compound  symmetry  case  functional  result  expt.
LuWO4Cl  No. 129  Hf at the Lu position  the study of a defect in HSE06 (on r2SCAN's structures)  depth of the defect donor level from the conduction band edge (HSE06 hybrid functional) 0.60 eV; deepest defect energy level above the VBM or below the CBM, whichever is closer (DFT-HSE06) 0.60 eV  -
yttrium aluminum garnet (YAG)  -  -  DFT (r2SCAN)  B_0 187 GPa  bulk modulus 187 GPa (garnet)
La2Pd2O5  No. 84  -  hybrid DFT (HSE06)  enthalpy of formation -2.28 eV per atom  -
CdAl2SnAs4  No. 82  neutral Cd monovacancy  r2SCAN+rVV10  change in net spin moment caused by a single vacancy 0.00 μ_B  -
In3GeO6  Cmc21  -  DFT (r2SCAN)  total magnetic moment per atom 0.00 Bohr magnetons per atom  -
HoSc3Se  Cmcm  -  DFT (r2SCAN)  volumetric mass density 5.37 g/cm³; E_hull (compound itself excluded from the hull) 121 meV atom⁻¹; density of states at the Fermi energy 0.74 per eV per atom  -
Na2Cu(SO4)2(001) surface  No. 2  -  r2SCAN+U+rVV10  ionization potential 6.79 eV  -
HfTaMoTl  No. 139  -  DFT (PBEsol)  total magnetic moment per atom 0.00 Bohr magnetons per atom  -